Simulation summary

YNiIn [Pnma] by r²SCAN => 5p orbital population per In atom (occupied states) 2.4, band center ε_5p − E_F of occupied In states -2.59 eV